Within r²SCAN+rVV10//rev-vdW-DF2, the reaction Ti(N(CH3)2)2(NH2)(Cp)* → Ti(N(CH3)2)2(Cp)* + NH2* on N/Ti-terminated TiN(100) (remark: the same calculation in rev-vdW-DF2 missed its lab check) is found to have an activation barrier from the adsorbed reactant of 0.85 eV.